Simulation summary

When GaAg3 (space group P-6m2) (in the AuAg3 lattice) is calculated with HSE06 (remark: doubtful), the mean Fermi velocity ⟨vF⟩ is 11.14 10⁵ m/s.
We ran r2SCAN on Ca2N2S (space group C2/c) (+1.6% uniaxial strain along [010]) and found that its a-axis lattice constant is 13.64 Å, its lattice parameter b is 3.986 Å, its c lattice constant is 6.711 Å, its crystal density is 2.653 g cm⁻³, its mean nearest-neighbor separation is 1.997 Å and its shortest bond length from Ca to its first coordination sphere is 2.356 Å.